Calculated properties

A surface Ga atom (bonded to 5 O; 4.4 Å below the adsorbate-free surface's top heavy atom) beside reacted GaCl3 (split into Cl2Ga (on O) and Cl (on Zn)) on am-InGaZnO4 with a surface OH concentration of 6.9 per nm² (adsorbed at an areal density of 0.86/nm²) was studied in r2SCAN ΔSCF on r2SCAN+rVV10 geometries (remark: its lab check passed, but had no case like this; one small patch, and a learned potential made the glass; the surface is metastable, as it has a lower form; its calibration, in a metal, may not carry over; other products may be lower), where its core-level Ga 2p3/2 binding energy (from the vacuum level of the adsorbate-free surface, calibrated to one measured line) equals 1121.90 eV.